First-principles data

Q: What does r2SCAN shifted to the HSE06 gap give for ordered In₁.₅Al₀.₅F₃ (Immm, No. 71)?
A: The long-wavelength refractive index is 1.91, the high-frequency dielectric constant is 3.67, the real refractive index (589 nm) is 2.01, the static electronic birefringence is 0.116, the refractive-index anisotropy at 589 nm is 0.153 and the Abbe number (ν_d) is 13.

Q: What does r2SCAN+U give for Mn₂P₄O₁₃ (P2₁/c, No. 14)?
A: The electron mass parallel to the b-axis is 15 m_0 and the electron effective mass along c is 48 m_0.

Task: estimate the r2SCAN+rVV10 result for Ca11GaSb9 (Iba2).
Answer: gallium electric field gradient (V_zz) -3.26 ×10²¹ V/m², EFG asymmetry (Ga) 0.97, modulus of the gallium nuclear quadrupole coupling e²Qq/h 13.5 MHz and frequency of the uppermost Ga NQR line 7.71 MHz

Task: estimate the r²SCAN result for BaAg₅ (P6/mmm, No. 191).
Answer: Bader volume averaged over Ba sites 27.2 Å³ and Bader volume averaged over Ag sites 21.8 Å³